PBEsol run on hydroxylated α-Al2O3(0001), with 15.3 bridging OH per nm², band of the O-H stretch of hydrogen-bonded OH bonded to two Al and Mo (the lower in wavenumber of 2 such; one mode per cell) at the reacting site after the step O-H* + MoOCl4 → O-MoOCl3* + HCl, 1.4 nm² cell (remark: the product may have lower forms) finished: average length of the stretching bonds = 1.000 angstrom
binary-encounter-Bethe (BEB) theory on Hartree-Fock orbitals with an ωB97M-V threshold run on gaseous THF, name: tetrahydrofuran (remark: not checked against measurements) finished: rate coefficient for ionization by electron impact (Maxwell–Boltzmann distribution, k_BT_e = 2 eV) = 1.9e-16 m³/s, rate coefficient for ionization by electron impact (Maxwell–Boltzmann distribution, k_BT_e = 3 eV) = 1.6e-15 m³/s, rate coefficient for ionization by electron impact (Maxwell–Boltzmann distribution, k_BT_e = 5 eV) = 1.2e-14 m³/s, rate coefficient for ionization by electron impact (Maxwell–Boltzmann distribution, k_BT_e = 10 eV) = 6.9e-14 m³/s
ωB97X-D3(BJ) run on an intermediate of the gas-phase ligand exchange Ir(acac)(CO)2 + AlCl3 → IrCl(CO)2 + Al(acac)Cl2, singlet, with both the old and the new bonds; acac: acetylacetonate finished: S − S(separated reactants) at 298 K and 1 bar = -175.4 J/(mol K), sum of Hirshfeld atomic charges Σq over the fragment from reactant 1 = 0.27 e
r²SCAN run on an extra Zn atom in porous organosilicate glass (SiCOH) with two methyl groups to three Si, Fermi level at mid-gap (remark: not checked against measurements; the glass is a bond-switching model; no lower charge was tried) finished: energetically favored charge state = 0.00 e
transition-state theory on ωB97M-V//r2SCAN+rVV10 run on amorphous Si3N4 surface with 4.3 NH2 nm⁻² and 4.3 NH nm⁻², reaction [C4H10O3Si]H* + Hf(NMe2)4 → [C4H10O3Si]Hf(NMe2)3* + HNMe2 (Hf(NMe2)4 = tetrakis(dimethylamido)hafnium) at a full inhibitor layer of butyltrihydroxysilane (bound by Si(nBu)(OH)3 + NH2* → SiC4H11O3* + NH3; 3.4 per nm²), less one molecule per cell,, 1.16 nm² cell, gas at 10 Pa (remark: not checked against measurements; its edge-sharing tetrahedra may be unusually reactive; one patch of a glass that a learned potential made; the reference layer relaxed to a lower form; the separated products may be too high; the slab has a lower form; with estimated vibrations) finished: log10(k_des/s⁻¹) of the gaseous product at 250 °C = 12.7
r2SCAN ΔSCF on r2SCAN+rVV10 geometries run on clean Si(100)-p(2×2) surface with asymmetric dimers, C atom (bonded to 3 H and Ga; one of 3 alike) of intact adsorbed GaMe3, coverage 0.85 per nm² (remark: its lab check passed, but had no case like this; at best metastable, as a reacted form is lower) finished: C 1s XPS peak position on a binding-energy scale zeroed at the adsorbate-free surface's vacuum level and calibrated with one measured line = 287.33 eV
HSE06+rVV10 on r2SCAN+rVV10 geometries run on single In atom on Se-deficient freestanding monolayer 1T-PtSe2, with a closest pair of Se atoms removed from the top and bottom surfaces (remark: not checked against measurements; may not be converged; a trap on the path costs more to leave; leaving the opening costs more) finished: activation energy for penetration of the sheet from the site where it lands = 0.59 eV
r2SCAN+rVV10//rev-vdW-DF2 run on Si-terminated hexagonal MoSi2(10-11) with adsorbed SiFI3 (remark: the same calculation in rev-vdW-DF2 missed its lab check on binding energies) finished: harmonic Gibbs free energy of adsorption at 10 Pa and 200 °C = 0.66 eV, harmonic Gibbs free energy of adsorption at 10 Pa and 300 °C = 0.93 eV, harmonic Gibbs free energy of adsorption at 10 Pa and 400 °C = 1.19 eV
ωB97M-V/SMD//B3LYP-D4 run on the intermediate in the aqueous cleavage of the Si-N bond of Si(OH)3-NHSi(CH3)3 (a cluster model of SiCN) by HF, 3 further explicit waters, etchant at 1 mol/L, associative path; at this point: adduct finished: Wiberg bond order (WBO) of the silicon–nitrogen bond to the leaving group = 0.44, IAO-derived charge of the silicon center = 1.90 e, partial charge on the leaving nitrogen from intrinsic atomic orbital analysis = -0.92 e, Wiberg index of the Si–F bond just formed = 0.51
optB88-vdW//rev-vdW-DF2 run on cyclo[CH(CH2CH3)CH2CH2CH2CH2CH2] adsorbed on Ru(10-11) (remark: the same calculation in rev-vdW-DF2 missed its lab check on binding energies) finished: harmonic Gibbs free energy of adsorption at 10 Pa and 200 °C = 0.08 eV, harmonic Gibbs free energy of adsorption at 10 Pa and 300 °C = 0.34 eV, harmonic Gibbs free energy of adsorption at 10 Pa and 400 °C = 0.59 eV
r2SCAN+rVV10 run on wurtzite AlN with hafnium substituted on 6.25% of cation sites and a compensating cation-vacancy concentration of 2.08% of cation sites, stress-free, one quasi-random Al44Hf3N48 cell, uniform polarization reversal through the layered hexagonal structure (remark: this method missed its lab check; real films switch at far lower fields) finished: forward intrinsic coercive field (maximum-slope estimate from the switching path) = 23.8 MV/cm, intrinsic switching field from the maximum slope of the energy path, backward = 23.8 MV/cm
r2SCAN+rVV10 run on Al/1H-WS2 free-standing monolayer with two adjacent top-face S monovacancies (one Al atom), where it lands from above finished: net atomic charge of Al from Bader analysis = 0.91 e, μ_Al (Hirshfeld) = 0.90 Bohr magnetons, net magnetic moment (spin) = 3 Bohr magnetons, r_min(Al–W) = 2.71 angstrom
ωB97M-V//ωB97X-D3(BJ) run on gaseous GeMe(SiH3), name: methyl(silyl)germanium (remark: not checked against measurements) finished: first vertical ionization energy = 8.21 eV, IP_ad = 7.67 eV, vertical electron affinity (VEA) = 1.09 eV, adiabatic electron affinity (AEA) = 1.25 eV, E(neutral) − E(anion) at the anion's equilibrium geometry = 1.34 eV
r2SCAN+rVV10 run on unsupported (-111) nanosheet comprising 5 cationic layers of m-Hf0.5Zr0.5O2 (P21/c), Hf and Zr in alternate planes, with 3 H2O taken up on each face per 44 Å² cell (remark: not checked against measurements) finished: mean bond distance from surface O to its 3 nearest-neighbor cations = 2.12 angstrom, average Bader charge on surface O atoms bonded to 3 cations = -1.32 e, mean bond distance from surface O to its 4 nearest-neighbor cations = 2.18 angstrom, average Bader charge on surface O atoms bonded to 4 cations = -1.35 e, average bond length d_avg between surface OH and its 1 coordinating cation = 2.21 angstrom, average Bader charge on surface OH species coordinated to 1 metal atom = -0.70 e
r2SCAN+rVV10 run on wurtzite AlN with Sr on 8.33% of the cation sites and Hf on 8.33% of the cation sites, stress-free, one quasi-random Al40Sr4Hf4N48 cell finished: average QTAIM atomic charge of Al = 2.49 e, average QTAIM atomic charge of Sr = 1.42 e, average QTAIM atomic charge of Hf = 2.34 e, average QTAIM atomic charge of N = -2.39 e
LAK on r2SCAN geometries run on amorphous In-Ga-Zn oxide (In:Ga:Zn = 1:1:2), Zn atom (bonded to 5 O; 2.57 Å from the defect) at interstitial H (charge +1; as a hydroxyl; nearest metals Zn at 2.3 Å, Zn at 2.6 Å, Zn at 2.6 Å, In at 2.7 Å and In at 2.8 Å) (remark: such values missed their lab check; a learned potential made the glass) finished: ⁶⁷Zn quadrupolar coupling constant C_Q = -11.9 MHz
PBEsol ΔSCF on r2SCAN+rVV10 geometries run on bare RuAl(110), C atom (in C4F3; bonded to 2 C, and to Ru of the surface) of reacted hexafluorobutadiene (split into 3 × F (on Al and Ru) and C4F3 (on Al and Ru)), coverage 1.00 per nm² (remark: not checked against measurements; other products may be lower) finished: core-level C 1s binding-energy shift (relative to C bonded to 2 C and F in gaseous C4F6, after adding the adsorbate-free surface's work function) = -4.86 eV
r²SCAN run on sinoite (Si2N2O), Al-on-Si substitution (Al(Si)), charge -1 (remark: such values missed their lab check) finished: O 1s binding energy shift relative to defect-free bulk in the initial-state approximation (single atom 1.7 Å from the defect centre) = -1.75 eV, N 1s ΔBE (initial state, defective minus perfect crystal, 3-atom average at 1.8 Å from the defect center) = -1.57 eV, N 1s ΔBE (initial state, defective minus perfect crystal, 2-atom average at 3.2 Å from the defect center) = -0.69 eV, O 1s binding energy shift relative to defect-free bulk in the initial-state approximation (single atom 3.4 Å from the defect centre) = -0.67 eV, N 1s binding energy shift relative to defect-free bulk in the initial-state approximation (single atom 3.5 Å from the defect centre) = -0.67 eV
LAK on r2SCAN geometries run on Ge:P (Fd-3m, [P] = 2.0×10²⁰ cm⁻³, 0.463% of Ge sites), periodic array of neutral dopants, at the undoped r2SCAN lattice, no spin-orbit coupling, conduction band edge taken at L (remark: the same calculation in HSE06 missed its lab check; the sampled k-points may miss some valleys) finished: Fermi level relative to the valence band maximum = 0.918 eV, increase in the optical absorption threshold energy = 0.140 eV, electron optical effective mass = 0.156 m0, Drude plasma frequency = 1.34 eV
PBEsol + a wind-force scattering model run on titanium silicide TiSi in Pnma, hop of a host Si atom into an adjacent Si vacancy, 3.42 Å jump with fractional vector 0.5, 0, -0.21 (remark: the same calculation in r2SCAN missed its lab check; may be far off, as the crystal has few carriers; its sign is often wrong in transition metals) finished: electron-wind parameter K = ρZ_wind for I ∥ jump vector, counted negative when the wind drives the atom along the electron flow = 87 micro-ohm cm
r2SCAN+rVV10 run on α-GeSe in Pnma, H-on-Se substitution (H(Se)) finished: Bader charge on H for defect charge state q = +1 = -0.37 e, Bader charge on H for defect charge state q = -1 = -0.37 e
LC-ωPBE-D3(BJ)/SMD//B3LYP-D4 run on H2O2 + SiH(SiH3)2(SiH2OH) → H2O + SiH(SiH3)2(OSiH2OH) (in water), undissociated molecules at 1 mol/L in pure water, no explicit solvent (remark: checked against only a few measurements) finished: Gibbs free energy of reaction at 25 °C = -499.8 kJ/mol
r²SCAN run on low-density a-InGaZnO4 model with ρ = 5.53 g·cm⁻³, O atom (neighbours Ga at 1.84 Å (which has 4 O), Zn at 1.96 Å (4 O), In at 2.04 Å (4 O); 2.08 Å from the defect) at an O vacancy (charge +1; the missing O was bonded to 2 In and 1 Ga; nearest metals In at 2.0 Å, In at 2.2 Å, Ga at 2.8 Å, Zn at 3.8 Å and Zn at 4.0 Å) (remark: not checked against measurements; a learned potential made the glass; this form is never the stable one in HSE06) finished: isotropic hyperfine interaction constant of the ¹⁷O nucleus = -44.6 MHz, principal ¹⁷O hyperfine coupling constant of smallest magnitude = -35.5 MHz, principal value of A(¹⁷O) with the second-largest magnitude = -35.6 MHz, oxygen-17 principal hyperfine parameter A of largest magnitude = -62.8 MHz
PBEsol (partly with r2SCAN force constants) + T-matrix and Boltzmann transport run on 4H-SiC in P63mc, interstitial N, 4H polytype, neutral, 1 unpaired electron, 1e20 defects/cm³ (remark: the same calculation in r2SCAN missed its lab check; leaves out scattering by the defect's spin or reorientation; from a small supercell, whose images affect the defect strongly) finished: average phonon-defect relaxation rate 1/τ at 2 THz, force-constant change only = 0.41 ns⁻¹, average phonon-defect relaxation rate 1/τ at 3 THz, force-constant change only = 2.9 ns⁻¹, average phonon-defect relaxation rate 1/τ at 4 THz, force-constant change only = 16 ns⁻¹, average phonon-defect relaxation rate 1/τ at 6 THz, force-constant change only = 110 ns⁻¹, average phonon-defect relaxation rate 1/τ at 8 THz, force-constant change only = 99 ns⁻¹, average phonon-defect relaxation rate 1/τ at 12 THz, force-constant change only = 61 ns⁻¹
scalar-relativistic MP2 run on isolated Ir⁰–Pb⁰ atom pair, lowest electronic state found, head-on collision, by centre-of-mass energy (remark: not checked against measurements; lacks spin-orbit coupling, which matters here) finished: distance of closest approach at 1 eV = 1.937 angstrom, distance of closest approach at 3 eV = 1.879 angstrom, distance of closest approach at 10 eV = 1.746 angstrom, distance of closest approach at 30 eV = 1.559 angstrom, distance of closest approach at 100 eV = 1.300 angstrom
r²SCAN run on wurtzite Al0.83Sc0.17N doped with 16.7% Lu on the cation sites, stress-free, one quasi-random Al32Sc8Lu8N48 cell (remark: not checked against measurements) finished: lattice parameter a = 3.291 angstrom, unit-cell parameter c = 5.069 angstrom
r2SCAN on r2SCAN+rVV10 geometries run on bare Cu(111), F atom (bonded to Ta; F-Ta 1.84 Å) of intact adsorbed TaF5, coverage 1.14 per nm² finished: Bader charge on F in the ground state = -0.59 e
CCSD(T)//ωB97X-D3(BJ) run on gaseous CBr2I, name: dibromoiodomethyl radical (remark: not checked against measurements) finished: first vertical ionization energy = 7.82 eV, vertical electron affinity (VEA) = 1.15 eV, adiabatic electron affinity (AEA) = 2.42 eV, E(neutral) − E(anion) at the anion's equilibrium geometry = 3.22 eV
transition-state theory on rev-vdW-DF2//r2SCAN+rVV10 run on a-TiO2 with an OH site density of 4.1 sites/nm², reaction O-H* + Ru(EtCp)2 → O-Ru(EtCp)* + EtCpH (Ru(EtCp)2 = bis(ethylcyclopentadienyl)ruthenium) at a full inhibitor layer of ethanol (bound by EtOH + OH* → C2H5O* + H2O; 4.1 per nm²), less one molecule per cell,, 1.46 nm² cell, gas at 10 Pa (remark: not checked against measurements; one patch of a glass that a learned potential made; the separated products may be too high; with estimated vibrations) finished: −kB d ln k_des/d(1/T) of the gaseous product at 250 °C = 1.36 eV, log10(k_des/s⁻¹) of the gaseous product at 250 °C = 5.1
harmonic transition-state theory on r2SCAN+rVV10//rev-vdW-DF2 run on reaction 2 NH* → NH2* + N* on Hf/N-terminated HfN(100) (remark: the same calculation in rev-vdW-DF2 missed its lab check on barriers; the program warned about an electronic state; a lower minimum lies just before the saddle) finished: log10 of the site-normalized forward rate constant in s⁻¹ at unit coverages, 200 °C = 4.6, log10 of the site-normalized forward rate constant in s⁻¹ at unit coverages, 300 °C = 5.8, log10 of the site-normalized forward rate constant in s⁻¹ at unit coverages, 400 °C = 6.7
ωB97M-V/SMD//B3LYP-D4 run on H3O⁺-mediated Si–O bond hydrolysis in Si(OH)3–OSi(OH)F2 (SiO2 cluster model) in aqueous solution, 3 further explicit waters, etchant at 1 mol/L, associative path (remark: this method missed its lab check; probably too high, as the hydronium must stay beside the bond) finished: free energy of the pre-reaction complex with respect to the isolated reactants at 25 °C = 25.1 kJ/mol, G(first intermediate, adduct) − G(separated reactants) at 25 °C = 66.1 kJ/mol, Gibbs free energy change from the separated reactants to the second intermediate, an adduct, at 25 °C = 85.8 kJ/mol, ΔGPC relative to isolated reactants (T = 25 °C) = 44.2 kJ/mol
rev-vdW-DF2 run on reaction Al(CH3CH(CH2)CH3)2* → Al(CH3CH(CH2)CH3)* + CH3CH(CH2)CH3* on Al-terminated θ-CuAl2(001) (remark: this method puts whole depositions too far uphill) finished: ΔrE for separately adsorbed species = -0.12 eV